Simulation summary

1. gaseous CCl4, name: carbon tetrachloride: ωB97M-V//ωB97X-D3(BJ) (remark: not checked against measurements) IE_ad (cation made up of loosely associated fragments) 10.73 eV, adiabatic EA with a considerably stretched optimized anion 1.04 eV, E(neutral) − E(anion) at the optimised anion geometry (strongly stretched) 2.96 eV
2. gaseous WO(NMe2), name: (dimethylamido)oxotungsten: ωB97M-V//ωB97X-D3(BJ) (remark: not checked against measurements; a ground state's spin is unsure; spin-contaminated) adiabatic IE 7.19 eV
3. gaseous Ge(SiMe3)Cl3, name: trichloro(trimethylsilyl)germane: r2SCAN-D4//ωB97X-D3(BJ) (remark: not checked against measurements) adiabatic IE 8.88 eV, EA_ad 1.31 eV, E(neutral) − E(anion) at the anion's equilibrium geometry 2.99 eV
4. gaseous AlHBr2, name: dibromohydridoaluminium: r2SCAN-D4//ωB97X-D3(BJ) adiabatic IE 10.14 eV
5. gaseous GaCl(NH2)2, name: diamidochlorogallium: PBE0-D3(BJ)//ωB97X-D3(BJ) (remark: not checked against measurements) adiabatic IE 9.16 eV, EA_ad 0.45 eV, E(neutral) − E(anion) at the anion's equilibrium geometry 1.80 eV
6. gaseous Si(nBu)Cl, name: butylchlorosilicon: ωB97M-V//ωB97X-D3(BJ) (remark: not checked against measurements) adiabatic IE 7.98 eV
7. gaseous Pt(O2CH), name: (formato)platinum: B2GP-PLYP-D3(BJ)//ωB97X-D3(BJ) (remark: not checked against measurements) adiabatic IE 8.53 eV, vertical first electron affinity 1.67 eV, adiabatic EA with rearrangement of the anion 2.44 eV, VDE of the anion after isomerisation 2.89 eV
8. gaseous InMe(NSi2H6), name: (disilylamido)(methyl)indium: ωB97M-V//ωB97X-D3(BJ) (remark: not checked against measurements) adiabatic IE 6.32 eV